Computed values

Compound	System	Method	Remark	net growth per cycle (GPC) of Ru at 100 °C [atoms/nm²]	net growth per cycle (GPC) of Ru at 200 °C [atoms/nm²]
thermal ALD of Ru on Ru(0001) from Ru(cymene)(chd), then (CH3)3CNH2	doses: 10 Pa for 2 s then 100 Pa for 10 s, with 5 s purges, chd: 1,3-cyclohexadiene, cymene: p-cymene	a mean-field microkinetic model on RPBE//rev-vdW-DF2 (worse than guessing on published processes)	this model missed its lab check; the model has no sink for the precursor's carbon, so any that stays limits growth; no growth of Ru; that may be false, as this functional puts deposition too far uphill	0.00	0.00